{"compound": "a-InGaZnO4 (cooling rate 270 K/ps)", "system": "Ga atom (bonded to 4 O at 1.78 to 1.90 Å), pristine, quenched model 5", "method": "HSE06 on r2SCAN geometries", "remark": "such values missed their lab check; a learned potential made the glass", "⁷¹Ga quadrupolar coupling constant C_Q [MHz]": -22.6}